Computed values

| Crystal | Space group | Theory | Result |
|---|---|---|---|
| La6P2Se3S | C2/m | r2SCAN+rVV10 | volume 27 Å³ per atom |
| Y3Pd2Ag | P4/mmm | r²SCAN | interband ε2 (3 eV) 5.0; interband ε2 (5 eV) 9.8 |
| Ag5SeF2 | Cm | r²SCAN | bulk modulus 66 GPa |
| FeNpI6 | P-31m | r2SCAN+U+rVV10 | band centre from the valence band top (filled shells, I 5p) -1.68 eV |
| PdIr5S8 | F-43m | r²SCAN | absorption of a small sphere in water (400 to 700 nm) 11 μm²/μm³; absorption of a small sphere in water (700 to 1350 nm) 12 μm²/μm³ |
| Sr3InGaSi2 | Imm2 | r²SCAN | field gradient Vzz (In) 5.61 ×10²¹ V/m²; field gradient's asymmetry (In) 0.74; quadrupole coupling size (In) 105 MHz; highest NQR line (In) 16.7 MHz; field gradient Vzz (Ga) 1.44 ×10²¹ V/m²; field gradient's asymmetry (Ga) 0.32 |
| HfNbPd | P4/nmm | r²SCAN | calculated band gap with spin-orbit coupling 0.00 eV |
| La6Mg2CoRu | Fm-3m | r²SCAN | nearest neighbours (La–Co) 2.69 Å; nearest neighbours (La–Ru) 2.76 Å; nearest neighbours (La–Mg) 3.86 Å |